DFT results

| Formula | System | Theory | Harmonic mode frequency ω (64-site supercell, Brillouin zone sampled at one point) [1/cm] |
|---|---|---|---|
| silicon (Si) | substitutional O (O<sub>Si</sub>), charge +1, C2v symmetry, local vibrational mode: the highest of 2, an asymmetric Si-O-Si stretch | PBEsol at r²SCAN's lattice | 746 |